{"compound": "bare W(110) surface", "system": "reaction HfCl4 → HfCl3* + Cl* at a full inhibitor layer of hexanethiol (bound by HexSH → C6H13S* + ½ H2; 6.1 per nm²), 1.48 nm² supercell", "method": "r2SCAN+rVV10", "remark": "not checked against measurements; a higher saddle may lie on the way; the inhibitors move aside, over an unknown barrier; the top may be a constrained point on the way into the layer", "ΔE_TS (vs. separated reactants) [eV]": 1.63, "change in transition-state energy on inhibition, inhibited minus uninhibited, most favourable site on each surface [eV]": 4.65}
{"compound": "PdMgLiSb", "space_group": "F-43m", "system": "structure optimized with r2SCAN", "method": "r2SCAN", "remark": "the lattice has imaginary phonons at 295 K in one or more functionals", "G/A (ballistic) across (001) [×10¹⁵ S/m²]": 0.120, "G/A (ballistic) across (110) [×10¹⁵ S/m²]": 0.119, "G/A (ballistic) across (111) [×10¹⁵ S/m²]": 0.120}
{"compound": "aqueous-phase silicon–oxygen bond scission by HF with H3O⁺ participation in silicon oxynitride modeled as the Si(NHSiH3)2(OH)-OSiH3 cluster", "system": "3 extra explicit H2O, [preassociated etchant] = 1 M, associative mechanism", "method": "ωB97M-V/C-PCM//B3LYP-D4", "remark": "this method missed its lab check", "Gibbs energy ΔG at 25 °C of the third intermediate (an adduct) referenced to infinitely separated reactants [kJ/mol]": -43.4, "ΔG of adduct intermediate IM4 with respect to the separate reactants at 25 °C [kJ/mol]": -17.6, "relative free energy ΔG of the Si–O bond-breaking transition state TS5 at 25 °C (separated reactants taken as zero) [kJ/mol]": -2.1, "ΔG of the product complex vs. separated reactants (25 °C) [kJ/mol]": -32.8}
{"compound": "gaseous HF", "system": "name: hydrogen fluoride", "method": "ωB97X-D3(BJ)", "Hirshfeld charge of the fluorine atom [e]": -0.23, "Hirshfeld charge of the hydrogen atom [e]": 0.23}
{"compound": "hydroxylated monoclinic HfO2(001), with 7.6 bridging OH per nm²", "system": "etch step *Hf + *OH + HCl(g) + H2O(g) → *Hf-Cl + H2O(g) + H2O(g) (HCl turning OH into H2O, with H2O as the proton's relay), 1.06 nm² cell", "method": "RPBE//r2SCAN+rVV10", "remark": "not checked against measurements; a better way to the gas may need less", "co-desorption energy of the two gaseous products [eV]": 0.63}
{"compound": "amorphous Ga-Zn-O with Ga:Zn = 1:5", "system": "O atom (bonded to 2 Ga and 1 Zn; 2.97 Å from the defect) at an O vacancy holding one H (charge +1; as H on metal; the missing O was bonded to 1 Ga and 2 Zn; nearest metals Ga at 1.9 Å, Zn at 2.0 Å, Zn at 2.6 Å, Zn at 2.8 Å and Zn at 2.9 Å)", "method": "r2SCAN", "remark": "such values missed their lab check; a learned potential made the glass; includes a lasting rearrangement of the glass", "¹⁷O quadrupole coupling constant (C_Q) [MHz]": 4.89, "EFG tensor asymmetry": 0.52}
{"compound": "gaseous Zr(OH)4", "system": "name: tetrahydroxozirconium", "method": "ωB97M-V//ωB97X-D3(BJ)", "energy of the relaxed cation relative to the cation at the neutral geometry [eV]": -0.82}
{"compound": "t-ZrO2:Pb (P42/nmc) with 3.12% Pb on the cation sublattice and 1.56% charge-compensating V_O on the O sublattice", "system": "unstressed, disorder represented by a single Zr31PbO63 quasirandom cell", "method": "LDA", "remark": "the same calculation in r2SCAN+rVV10 missed its lab check; functionals disagree widely", "ε_r^S (static, mean)": 41.7, "lowest principal low-frequency permittivity at constant strain, electronic plus ionic": 21.5, "intermediate principal low-frequency dielectric constant at constant strain, ionic plus electronic": 50.9, "highest principal component of the static clamped-strain permittivity": 52.6}
{"compound": "zinc-blende GeSi", "space_group": "F-43m", "system": "Si-site Y (Y(Si))", "method": "DD-RSH-CAM", "remark": "not converged with the cell's size; a charge may not be stable; this method missed its lab check on levels", "emission bandwidth at room temperature for electron capture by a center of charge 0 [eV]": 0.30}
{"compound": "a-Si3N4 with 4.3 NH2/nm² and 4.3 NH/nm²", "system": "etch step (*N)3Si(NH2) + HF(g) → (*N)2SiF(NH2) + *NH (HF breaking the Si-N back bond), reacting Si initially has N nearest neighbors at 1.73, 1.73, 1.79 and 1.79 Å and loses its bond to the one at 1.79 Å, 1.16 nm² cell", "method": "rev-vdW-DF2//r2SCAN+rVV10", "remark": "not checked against measurements; its edge-sharing tetrahedra may be unusually reactive; one patch of a glass that a learned potential made; one site of one small amorphous model; the surface is metastable, as it has a lower form", "E_rxn (product minus isolated reactants) [eV]": -1.60}
{"compound": "amorphous TiO2 with 4.1×10¹⁴ OH/cm²", "system": "reaction O-H* + Mo(MeCp)(CO)2(NO) → O-Mo(CO)2(NO)* + MeCpH (Mo(MeCp)(CO)2(NO) = dicarbonyl(methylcyclopentadienyl)(nitrosyl)molybdenum), surface cell area 1.46 nm², p = 10 Pa", "method": "transition-state theory on rev-vdW-DF2//r2SCAN+rVV10", "remark": "this method missed its lab check on sticking probabilities; one patch of a glass that a learned potential made", "log10 of the net rate per site in s⁻¹ at 150 °C, ignoring competing reactions": -4.5, "log10 of the net rate per site in s⁻¹ at 250 °C, ignoring competing reactions": -3.5, "log10 of the net rate per site in s⁻¹ at 350 °C, ignoring competing reactions": -3.1, "log10 of the net rate per site in s⁻¹ at 450 °C, ignoring competing reactions": -2.8}
{"compound": "Cr5B3", "space_group": "I4/mcm", "system": "structure optimized with r2SCAN", "method": "PBEsol + Boltzmann transport with a constant mean free path", "remark": "the same calculation in r2SCAN missed its lab check", "ordinary Hall coefficient for B ∥ a and ω_cτ ≪ 1 at 295 K (R_H < 0 for electrons) [×10⁻¹⁰ m³/C]": -0.769, "low-field ordinary Hall coefficient R_H at 295 K for B ∥ c [×10⁻¹⁰ m³/C]": -2.23, "ordinary ⟨R_H⟩ (295 K, B → 0, orientation average) [×10⁻¹⁰ m³/C]": -1.25}
{"compound": "cation-anion co-doped m-ZrO2 (P21/c), Nb on 3.12% of cation sites, N on 1.56% of anion sites", "system": "unstressed, disorder represented by a single Zr31NbO63N quasirandom cell", "method": "HSE06 on r2SCAN+rVV10 geometries", "remark": "not checked against measurements", "calculated band-gap energy (counting any defect levels) [eV]": 4.6}
{"compound": "aqueous conversion of [Zn(C2H3N)(H2O)5]²⁺ (octahedral, singlet, ligand bound by 1 N) to [Zn(C2H3N)(H2O)4]²⁺ (trigonal bipyramidal, singlet, ligand bound by 1 N)", "system": "balanced by liquid water; ligand, in any protonation state: acetonitrile", "method": "ωB97M-V/SMD//B3LYP-D4 with no outer waters", "remark": "not checked against measurements", "standard Gibbs free energy change at 25 °C [kJ/mol]": 14.8}
{"compound": "Si(111) with every top Si atom bearing a single F", "system": "etch step (*Si)3Si• + C2F6(g) → (*Si)3SiF + CF3(CF2)(g) (the dangling bond taking F from C2F6), 1.15 nm² surface cell", "method": "HSE06-D3(BJ)//r2SCAN+rVV10 with a ωB97M-V cluster correction", "remark": "r2SCAN+rVV10 missed its lab check on barriers; semilocal DFT tends to lower or remove radicals' barriers", "reaction barrier with respect to the adsorbed reactant [eV]": 1.37, "apparent activation barrier relative to the separated reactants [eV]": 1.17, "backward barrier from the adsorbed product state [eV]": 1.64, "overall activation barrier including product desorption (maximum energy increase from any state to a subsequent one) [eV]": 1.37}
{"compound": "the aqueous cleavage of the In-As bond of In(OH)2(H2O)-AsH2 (a cluster model of InAs) by HCl", "system": "3 further explicit waters, etchant at 1 mol/L, its parts already together, a path on which the metal first binds the new group", "method": "r2SCAN-D4/SMD//B3LYP-D4", "remark": "this method missed its lab check; the change with temperature is unreliable; the metal has fewer neighbors than in many solids, so may react far more easily than its film; the metal may hold too few waters; ωB97M-V's barriers on metals are below measured ones", "base-10 logarithm of the per-bond Eyring rate in s⁻¹ at 80 °C and a pre-associated etchant concentration of 1 mol L⁻¹": -0.6}
{"compound": "reaction cyclo[CH2CH2CH2CH2CHCH]* → cyclo[CH2CH2CH2CHCHCH]* + H* on Si-terminated Mo3Si(110)", "method": "rev-vdW-DF2", "length of the breaking C-H bond in the transition state [Å]": 1.65, "rigid-slab imaginary frequency at the first-order saddle point, given as a positive number [cm^-1]": 723, "net adsorbate charge at the transition state from Bader analysis [e]": -0.85, "ΔE_ZPE‡ for the forward reaction [eV]": -0.18}
{"compound": "the reaction Al(N(CH3)2)Cl2* → AlCl2* + N(CH3)2* on Al/Ir-terminated IrAl(110)", "method": "optB88-vdW//rev-vdW-DF2", "remark": "this method puts whole depositions too far uphill", "reaction energy for separately adsorbed reactants and products [eV]": 0.47}
{"compound": "aqueous conversion of [Ba(H2PO4)(H2O)8]⁺ (tricapped trigonal prismatic, singlet, ligand bound by 1 phosphoryl O, protonated at phosphoryl O ×2) to [Ba(H2PO4)(H2O)8]⁺ (tricapped trigonal prismatic, singlet, ligand bound by 1 phosphoryl OH, protonated at coordinated phosphoryl O and phosphoryl O)", "system": "ligand, in any protonation state: phosphate", "method": "r2SCAN-D4/SMD//B3LYP-D4 with no outer waters", "remark": "not checked against measurements", "standard Gibbs free energy change at 25 °C [kJ/mol]": -2.0}
{"compound": "amorphous In-Ga-O with In:Ga = 3:1", "system": "In atom (bonded to 6 O; 3.46 Å from the defect) at interstitial H (charge -1; as H on metal; nearest metals In at 1.8 Å, In at 2.1 Å, In at 3.1 Å, In at 3.5 Å and In at 3.7 Å)", "method": "HSE06 on r2SCAN geometries", "remark": "such values missed their lab check, which had only other elements; a learned potential made the glass; usually not the lowest form at this charge", "¹¹⁵In quadrupole coupling C_Q (eQV_zz/h) [MHz]": -238}
{"compound": "SiH2F(GeH3) + H2O → SiHF(OH)(GeH3) + H2 (in water)", "system": "1 M in pure H2O, no dissociation, no explicit solvent waters", "method": "LC-ωPBE-D3(BJ)/SMD//B3LYP-D4", "remark": "checked against only a few measurements", "Gibbs free energy of reaction at 25 °C [kJ/mol]": -78.0}
{"compound": "cubic strontium titanate", "system": "O-site Cl (Cl(O))", "method": "DD-RSH-CAM", "shortest Cl–Ti bond length, q = +1 [Å]": 2.32, "Δr(Cl) from the lattice site, q = +1 [Å]": 0.26}
{"compound": "Se–In pair (neutral atoms, isolated)", "system": "lowest-lying state found, measured from the free-atom dissociation limit", "method": "scalar-relativistic PBE0", "remark": "not checked against measurements", "interaction energy ΔE_int at 0.8 Å [eV]": 498.2, "interaction energy ΔE_int at 0.9 Å [eV]": 303.8, "interaction energy ΔE_int at 1 Å [eV]": 186.7, "interaction energy ΔE_int at 1.1 Å [eV]": 117.0, "interaction energy ΔE_int at 1.2 Å [eV]": 74.57, "interaction energy ΔE_int at 1.3 Å [eV]": 47.92}
{"compound": "the aqueous cleavage of the Ti-O bond of Ti(OH)3-OSi(OH)3 (a cluster model of a silicate of Ti) by HF", "system": "3 further explicit waters, etchant at 1 mol/L, a path on which the metal first binds the new group", "method": "ωB97M-V/SMD//B3LYP-D4", "remark": "this method missed its lab check; the change with temperature is unreliable; the metal has fewer neighbors than in many solids, so may react far more easily than its film; the metal may hold too few waters; ωB97M-V's barriers on metals are below measured ones; forms with a further bridge, which can be much lower, were left out", "ΔG‡(80 °C, largest rise from reactants or any earlier minimum) [kJ/mol]": 35.8, "log10(k_Eyring/s⁻¹) per bond at 80 °C with 1 mol/L etchant": 7.6}
{"compound": "NiCl adsorbed on Al/Ni-terminated NiAl(110)", "method": "RPBE//rev-vdW-DF2", "remark": "the same calculation in rev-vdW-DF2 missed its lab check", "formation energy, ΔE_form, using solid Ni, HCl gas and H2 gas as references [eV]": -0.21}
{"compound": "gas-phase dissociation ZnEt → Zn + C2H5", "method": "ωB97M-V//ωB97X-D3(BJ)", "remark": "not checked against measurements", "BDE(0 K) [eV]": 0.41}
{"compound": "ferroelectric o-phase (Pca21) HfO2 (111) layer between two grounded Ru (0001) contacts", "system": "single-domain film of 6 cation planes, atomically sharp contacts to hcp ruthenium strained to match it, polarization with respect to the cubic fluorite phase", "method": "TASK on r2SCAN+rVV10 geometries", "remark": "the same calculation in HSE06 missed its lab check", "electron barrier Φ_e at the interface with negative bound polarization charge [eV]": 2.61, "E_C − E_F at the interface that the polarisation points towards [eV]": 2.84, "hole barrier height for polarization directed away from the interface [eV]": 3.21, "hole injection barrier at the electrode to which the polarization points [eV]": 2.98}
{"compound": "gaseous RuF2(CO)", "system": "name: carbonyldifluororuthenium", "method": "ωB97M-V//ωB97X-D3(BJ)", "energy of the relaxed cation relative to the cation at the neutral geometry [eV]": -0.64, "energy of the relaxed anion relative to the anion at the neutral geometry [eV]": -0.19}
{"compound": "the reaction RhH(PF3)4* + H* → Rh(PF3)4* + H2* on Al/Rh-terminated RhAl(110)", "method": "rev-vdW-DF2", "remark": "this method missed its lab check; the barrier may be too low, as DFT didn't follow the whole path", "activation barrier with respect to the separately adsorbed reactants [eV]": 0.71}
{"compound": "NiSi2", "system": "(553) surface, fluorite structure, unreconstructed, terrace ending in a whole Si-Ni-Si layer, vicinal to (111), lowest-energy edge termination in PBEsol at midway chemical potentials, whose least coordinated atom is Ni with 6 neighbours, stoichiometric", "method": "PBEsol", "remark": "not checked against measurements", "work function [eV]": 4.7}
{"compound": "gas-phase dissociative electron attachment e⁻ + SiH3(iPr-amd) → SiH2(iPr-amd)⁻ (rearranged) + H", "system": "iPr-amd: N,N'-diisopropylacetamidinato", "method": "PBE0-D3(BJ)//ωB97X-D3(BJ)", "remark": "not checked against measurements", "thermodynamic threshold energy at 0 K [eV]": 2.27}
{"compound": "In-Ga-Zn oxide (amorphous, 2:1:1 metal atomic ratio)", "system": "O atom (bonded to 1 In, 1 Ga and 1 Zn; 2.79 Å from the defect) at an O vacancy holding one H (charge -1; as H on metal; the missing O was bonded to 2 In and 1 Ga; nearest metals Ga at 1.5 Å, In at 1.7 Å, In at 2.3 Å, Ga at 3.8 Å and In at 3.9 Å)", "method": "r2SCAN", "remark": "such values missed their lab check; a learned potential made the glass; metals trap two of the electrons, and in HSE06 such forms are almost never as stable as charge +1", "¹⁷O quadrupole coupling constant (C_Q) [MHz]": 4.86, "EFG tensor asymmetry": 0.50}